First-principles data

With r2SCAN ΔSCF, we obtain for an O atom (neighbours In at 2.11 Å (which has 6 O), In at 2.12 Å (6 O), In at 2.14 Å (5 O), In at 2.32 Å (6 O); 3.54 Å from the defect) at an O vacancy (charge +2; the missing O was bonded to 3 In; nearest metals In at 1.9 Å, In at 2.2 Å, In at 2.6 Å, In at 3.5 Å and In at 3.7 Å) in amorphous In-Ga-Zn oxide (In:Ga:Zn = 10:1:1) (remark: not checked against measurements; a learned potential made the glass; the structure isn't a minimum in HSE06; includes a lasting rearrangement of the glass; without the cell's charged background, about 0.2 eV higher per unit of positive charge) an O 1s BE shift vs. mean O BE of the defect-free film of 0.41 eV.
With B2GP-PLYP-D3(BJ)//ωB97X-D3(BJ), we obtain for gaseous Ru(Me-amd)(CO)2 (name: dicarbonyl(N,N'-dimethylacetamidinato)ruthenium) (remark: not checked against measurements; a ground state's spin is unsure) an adiabatic ionisation energy of 7.12 eV.
Calculations on the gas-phase reaction InH2(OEt) → InH + EtOH with transition-state theory on r2SCAN-D4//PBE0-D3(BJ) (remark: not checked against measurements) yield a log10 k∞ (s⁻¹) at 200 °C of -5.0, a log10 k∞ (s⁻¹) at 300 °C of -1.8 and a log10 k∞ (s⁻¹) at 400 °C of 0.4.
With optB88-vdW//r2SCAN+rVV10, we obtain for the reaction Mo(C6H6)2 → Mo(C6H6)* + C6H6 at a full inhibitor layer of aniline (bound by aniline + OH* → C6H6N* + H2O; 4.5 per nm²), less one molecule per cell, on amorphous Al2O3 with 7.2 OH per nm² (1.11 nm² cell) (remark: not checked against measurements; a structure isn't fully relaxed; from a constrained structure, not a true saddle; one patch of a glass that a learned potential made; the constraint may raise the top; the slab has a lower form) an apparent activation energy relative to the separated reactants of 4.16 eV and a transition-state destabilization by the inhibitor (positive if raised), inhibited minus uninhibited surface at their respective best sites of 3.54 eV.
With ωB97X-D3(BJ), we obtain for the protonolysis reaction Al(CH3)2Cl + (CH3)2NNH2 → Al(CH3N(CH3)NH)(CH3)2 + HCl in the gas phase an Al–Cl interatomic distance for the bond that reacts in the first reactant of 2.11 Å, a Mayer bond order of the first reactant's reacting aluminum–chlorine bond of 1.14, a Hirshfeld atomic charge on aluminum in reactant 1 of 0.58 e, a reacting H-N bond distance in reactant 2 of 1.01 Å and a Mayer bond order of the reacting H-N bond in the second reactant of 0.99.
Calculations on the gas-phase reaction SiCl3(NiPr2) → SiCl3(NHiPr) + propene with ωB97M-V//PBE0-D3(BJ) (remark: not checked against measurements) yield a ΔrH(298 K) of 60.1 kJ mol⁻¹, a reaction Gibbs energy, ΔrG, at T = 298 K and p = 1 bar of 0.0 kJ mol⁻¹, a reaction Gibbs energy, ΔrG, at T = 500 K and p = 1 bar of -41 kJ mol⁻¹ and a reaction Gibbs energy, ΔrG, at T = 700 K and p = 1 bar of -81 kJ mol⁻¹.
Calculations on the reaction C4H7O2* + H* → C3H8 + CO2* at a full inhibitor layer of butanoic acid (bound by nPrCOOH + OH* → C4H7O2* + H2O; 3.4 per nm²) on a-SiO2 with a surface OH coverage of 4.1 per nm² (1.45 nm² cell) with r2SCAN+rVV10 (remark: this method missed its lab check on layers' densities and losses; one patch of a glass that a learned potential made; the slab has a lower form) yield a ΔE_rxn to the separated products of 1.91 eV.
Calculations on the reaction IrH(PF3)4(g) + 23/2 H2(g) → Ir(s) + 4 PH3(g) + 12 HF(g) with ωB97M(2) with measured sublimation enthalpies (remark: the same calculation in ωB97M-V missed its lab check) yield a ΔHr at 298 K of 8.72 eV.
Calculations on the reaction Si-O + H2 → Si-H + H-O of one molecule with one Si-O bond in borophosphosilicate glass with three B and two P to 14 Si (modelled as Si28B6P4O75) (mean over 3 typical bonds) with rev-vdW-DF2 on r2SCAN+rVV10 geometries (remark: barely checked against measurements; the glass is a bond-switching model; probably about 0.2 eV too low, to judge by coupled cluster on molecules; at some sites a higher saddle may lie on the way) yield an energy of the activated complex relative to the free gas and the bare glass of 2.60 eV and an activation energy Ea from the lowest-energy pre-reaction state at the bond of 2.49 eV.
With r2SCAN+rVV10, we obtain for tetragonal P42/nmc HfO2 with La and Nb substituting 6.25% and 6.25% of the cations, respectively (stress-free, one quasi-random Hf28La2Nb2O64 cell) (remark: not checked against measurements; the tetragonal cell is distorted, and is tetragonal only on average) a Hill average of the bulk modulus, KH of 201 GPa and a Hill-averaged shear modulus of 53 GPa.
With optB88-vdW//r2SCAN+rVV10, we obtain for the reaction HfCp(NMe2)3 → Hf(C5H5)(NMe2)2* + NMe2* (HfCp(NMe2)3 = (cyclopentadienyl)tris(dimethylamido)hafnium) on model native oxide of Mo: a-MoO3, 4.1 OH nm⁻² (1.46 nm² cell) (remark: r2SCAN+rVV10 missed its lab check on barriers; a lower path may exist; an electron probably moves on adsorption; its electronic state is in doubt; one patch of a glass that a learned potential made; the path was followed in a higher electronic state) an activation barrier relative to the adsorbed state of 0.50 eV.
With harmonic transition-state theory on r2SCAN+rVV10//rev-vdW-DF2, we obtain for the reaction CH3NH* → CH3* + NH* on N/Ti-terminated TiN(100) (remark: the same calculation in rev-vdW-DF2 missed its lab check on barriers) a base-10 logarithm of the forward reaction rate constant in s⁻¹ at 200 °C of -12.0, a base-10 logarithm of the forward reaction rate constant in s⁻¹ at 300 °C of -7.6, a base-10 logarithm of the forward reaction rate constant in s⁻¹ at 400 °C of -4.5 and a log10 of the site-normalized backward rate constant in s⁻¹ at unit coverages, 300 °C of -4.8.
With harmonic transition-state theory on r2SCAN+rVV10//rev-vdW-DF2, we obtain for loss of one H atom from adsorbed CH2CH to the surface, forming C2H2* and H*, on Al-terminated Al3Ta(110) (remark: the same calculation in rev-vdW-DF2 missed its lab check on barriers) a base-10 logarithm of the forward reaction rate constant in s⁻¹ at 200 °C of 3.1, a base-10 logarithm of the forward reaction rate constant in s⁻¹ at 300 °C of 4.7, a base-10 logarithm of the forward reaction rate constant in s⁻¹ at 400 °C of 5.9 and a log10 of the site-normalized backward rate constant in s⁻¹ at unit coverages, 300 °C of 9.6.
With ωB97X-D3(BJ), we obtain for gaseous TaOBr (name: bromooxotantalum) (remark: a ground state's spin is unsure) a Hirshfeld charge on Ta of 0.56 e, a Hirshfeld charge on O of -0.38 e, a Hirshfeld charge on Br of -0.17 e, an integrated spin density on the Ta atom (Hirshfeld partitioning) of 1.94, an integrated spin density on the O atom (Hirshfeld partitioning) of -0.01 and an integrated spin density on the Br atom (Hirshfeld partitioning) of 0.07.
Calculations on the helium interstitial at the (0001)-plane quadruple Shockley fault (4SSF) with stacking sequence (4,4) in carborundum (SiC) in P6_3mc (4H polytype, Zhdanov numbers counted towards the Si face, charge 0) with r2SCAN (VASP) yield a net Bader charge on He at the most stable site in or next to the fault of -0.1 e, a closest helium–silicon contact at the energetically preferred site in or adjoining the fault of 2.010 Å, a Q_Bader(He), far from the fault of -0.1 e, a minimum He–Si distance far from the fault plane of 2.011 Å and a V_rel (far from the fault) of 3.4 Å^3.
With DFT-LDA, we obtain for indium-doped wurtzite AlN (8.33% of cation sites) ((0001) film at +1% biaxial strain, one quasi-random Al44In4N48 cell, lowest unconstrained path found for polarization reversal in 48 formula units) (remark: not checked against measurements) a transition-state energy for polarization switching, relative to the initial polar state of 90.8 meV per formula unit.
Calculations on interstitial O in amorphous InGaZnO4 of low density (5.53 g/cm³) (at a site where it rests at charge 0 as a peroxide ion, with O bonded to Ga at 1.87 Å, Zn at 1.95 Å, and O bonded to Zn at 1.96 Å, Zn at 2.19 Å) with r2SCAN meta-GGA (remark: a learned potential made the glass; not checked against measurements, and a related check on crystals missed; one site in one model; includes a lasting rearrangement of the glass) yield a (0/-2) charge transition level above the VBM of 0.60 eV.
With harmonic transition-state theory on RPBE//rev-vdW-DF2, we obtain for H2* → 2 H* on EtCp-precovered Ru(10-15) (2.4 EtCp/nm²) (1.69 nm² cell) (remark: it may split as it lands) a base-10 logarithm of the forward reaction rate constant in s⁻¹ at 200 °C of 10.9, a base-10 logarithm of the forward reaction rate constant in s⁻¹ at 300 °C of 11.3 and a base-10 logarithm of the forward reaction rate constant in s⁻¹ at 400 °C of 11.6.
Calculations on vacancy-mediated migration of chromium in copper dialuminide (CuAl2) in I4/mcm (on Al's site, paired with a vacancy of Al) with PBEsol on r2SCAN geometries (remark: not checked against measurements) yield a solute–vacancy binding energy (positive = attractive) of 0.33 eV.
With LAK on r2SCAN geometries, we obtain for an O atom (bonded to 3 In and 1 Ga; 2.97 Å from the defect) at interstitial H (charge -1; as H on metal; nearest metals Ga at 1.6 Å, Ga at 2.0 Å, Ga at 2.8 Å, In at 3.2 Å and In at 3.2 Å) in a-In-Ga-O (cation ratio In:Ga = 1:1) (remark: such values missed their lab check; a learned potential made the glass; usually not the lowest form at this charge) a nuclear quadrupole coupling constant C_Q of ¹⁷O of 2.49 MHz.
Calculations on amorphous In_2Ga_1Zn_3O_x with HSE06 hybrid DFT (remark: a learned potential made the glass; this method's gaps are too narrow, to judge by measurements; larger cells give narrower gaps) yield a calculated Eg (incl. band tails) of 2.19 eV.
With optB88-vdW//rev-vdW-DF2, we obtain for the dissociation of adsorbed Ta(HI)(NH) to adsorbed Ta(NH) and HI on N-terminated ε-TaN(10-11) (remark: this method puts whole depositions too far uphill) a reaction energy with each species adsorbed separately of -0.24 eV.
With PBEsol ΔSCF on r2SCAN+rVV10 geometries, we obtain for the adsorbate-free (100) surface of Si0.5Ge0.5 with p(2×2)-ordered tilted dimers (remark: one random arrangement of the alloy) a Si 2p3/2 core ionization energy at an interior site around 4 Å deep (from the vacuum level, calibrated to one experimental peak) of 104.29 eV.
With LDA on r2SCAN+rVV10 geometries, we obtain for a ferroelectric o-phase (Pca21) Hf0.5Zr0.5O2 (001) layer between two grounded Mo (110) contacts (8 cation planes thick, ordered alloy, bcc Mo strained to fit the film, abrupt single-domain model, polarization counted from cubic fluorite, with Nb in place of all the outermost cations and 1/2 O added for each outermost cation at its top interface, polarized toward the top interface) (remark: the same calculation in HSE06 missed its lab check) an n-type Schottky barrier with polarisation pointing away from the interface of 1.37 eV, a conduction-band offset from the electrode Fermi level (P toward the interface) of 1.35 eV, a Φp (P pointing away from the interface) of 2.62 eV and a p-type Schottky barrier with polarisation pointing towards the interface of 2.64 eV.